DFT results

We ran RPBE//r²SCAN+rVV10 on the reaction Zn(CH3)2(g) → ZnCH3* + CH3* (dissociative adsorption) at the two atoms of one dimer (bare As and bare As) on clean (001) surface of GaAs in the β2(2×4) structure (dimer of the uppermost layer, lateral cell area of 2.55 nm²) (remark: not checked against measurements) and found that its adsorption energy before reaction (negative if bound) is 0.31 eV and its reaction energy relative to the separated reactants is 0.26 eV.
When the reaction SiH4(g) → SiH3* + H* (dissociative adsorption) at the two atoms of one dimer (bare Si and bare Si) on clean Si(001)-2×1 with a single Sn atom immediately beneath the site (slab model with a 2.36 nm² lateral cell) is calculated with RPBE//r²SCAN+rVV10 (remark: not checked against measurements), the adsorption energy before reaction (negative if bound) is 0.03 eV and the reaction energy relative to the separated reactants is -1.66 eV.
When the etch step (*CH2)2(*O)SiF + H2O(g) → (*CH2)(*O)SiF(OH) + *CH3 (H2O breaking the Si-C back bond; CH2 in place of two of the site's O neighbours) on hydroxylated α-cristobalite SiO₂(101) surface with a single-silanol density of 4.9 OH/nm² (periodic surface cell, 1.63 nm² in area) is calculated with HSE06-D3(BJ)//r²SCAN+rVV10 (remark: not checked against measurements), the adsorption energy before reaction (negative if bound) is -0.60 eV and the reaction energy from the separated reactants to the product is -0.45 eV.
When the reaction GeH4(g) + Cl* → H* + GeH3Cl(g) (exchange with a surface group; the two bonds swap partners) at a surface Ge atom on Ge(110):Cl (slab model with a 1.36 nm² lateral cell) is calculated with RPBE//r²SCAN+rVV10 (remark: not checked against measurements; includes the strain of a crowded layer), the adsorption energy before reaction (negative if bound) is 0.06 eV, the reaction energy from separated reactants to separated products is -0.73 eV and the reaction energy to the adsorbed product state, referenced to the separated reactants, before desorption is 1.64 eV.
When the reaction AsH2C(CH3)3(g) → AsHC(CH3)3* + H* (dissociative adsorption; AsHC(CH3)3 goes to the Al atom and H to the As atom) at two bonded surface atoms (bare Al and bare As) on clean AlAs(110) (1.36 nm² cell) is calculated with rev-vdW-DF2//r²SCAN+rVV10 (remark: not checked against measurements), the adsorption energy before reaction (negative if bound) is -1.00 eV and the reaction energy relative to the separated reactants is -0.72 eV.
We ran rev-vdW-DF2//r²SCAN+rVV10 on the etch step (*Si)2(*SiF)Si• + HBr(g) → (*Si)2(*SiF)SiBr + H(g) (the dangling bond taking Br from HBr) on (2×1)-reconstructed Si(100) carrying one F on every dimer atom (periodic surface cell, 1.18 nm² in area) (remark: not checked against measurements) and found that its adsorption energy before reaction (negative if bound) is -0.27 eV, its reaction energy from the separated reactants to the separated products is 0.46 eV, its reaction energy to the adsorbed products, referenced to the separated reactants, excluding desorption is 0.41 eV and its energy change on desorption of the gaseous product is 0.05 eV.
When the etch step PF3(g) → F (on 1 Si) + PF2 (on 1 N), with the surface's N-Si and N-Si parted (PF3 breaking its P-F bond) on bare β-Si₃N₄(101̄0) slab (simulation box with 1.32 nm² in-plane area) is calculated with HSE06-D3(BJ)//r²SCAN+rVV10 (remark: not checked against measurements), the reactant adsorption energy (negative if bound) is -0.92 eV and the reaction energy from separated reactants to product is -4.26 eV.
When the ligand transfer F* + AlCl(CH3)2 → CH3* + AlFCl(CH3), which hands CH3 to a top Hf atom (originally bonded to 5 F and 3 O) on fluorinated (1̄11)-oriented slab of monoclinic HfO₂ with 18.3 × 10¹⁴ fluorine atoms per cm² (periodic surface cell, 1.31 nm² in area) is calculated with rev-vdW-DF2//r²SCAN+rVV10 (remark: not checked against measurements; the starting site has a lower form; the surface is metastable, as it has a lower form), the adsorption energy before reaction (negative if bound) is -1.16 eV.
When the ligand transfer F* + Al(CH3)3 → CH3* + AlF(CH3)2, which hands CH3 to a top Al atom (originally bonded to 4 F and 2 O) on amorphous AlOF (1.39 nm² cell) is calculated with RPBE//r²SCAN+rVV10 (remark: not checked against measurements; one site of one small amorphous model; the starting site has a lower form), the adsorption energy before reaction (negative if bound) is -0.34 eV and the reaction energy from the separated reactants to the separated products is 0.45 eV.
When the etch step (*C)3SiH + H2O(g) → (*C)3Si(OH) + H2(g) (H2O replacing H) on 4H-SiC(0001), with one H on each top Si atom (0.98 nm² cell) is calculated with rev-vdW-DF2//r²SCAN+rVV10 (remark: not checked against measurements; on the hexagonally stacked one of this polytype's two terraces), the reactant adsorption energy (negative if bound) is -0.10 eV, the reaction energy from separated reactants to separated products is -0.88 eV, the E(adsorbed products) − E(separated reactants) is -0.93 eV and the E_des of the gaseous product is 0.05 eV.
When the ligand transfer F* + SiHCl(CH3)2 → Cl* + SiHF(CH3)2, which hands Cl to the added Zr atom (originally bonded to 6 F) on β-ZrF₄(100) carrying one extra ZrF₄ formula unit (periodic surface cell, 1.54 nm² in area) is calculated with RPBE//r²SCAN+rVV10 (remark: not checked against measurements), the adsorption energy before reaction (negative if bound) is 0.06 eV, the reaction energy from the separated reactants to the separated products is 0.04 eV, the reaction energy to the adsorbed products, referenced to the separated reactants, excluding desorption is -0.07 eV and the energy change on desorption of the gaseous product is 0.11 eV.
When the etch step CF4(g) → CF3 (on 1 O and 1 Ti) + F (on 1 Ti) (CF4 breaking its C-F bond) on bare anatase TiO2(001) (1.28 nm² cell) is calculated with ωB97M-V//r²SCAN+rVV10 (remark: not checked against measurements), the adsorption energy before reaction (negative if bound) is -0.25 eV and the reaction energy from the separated reactants to the product is -2.62 eV.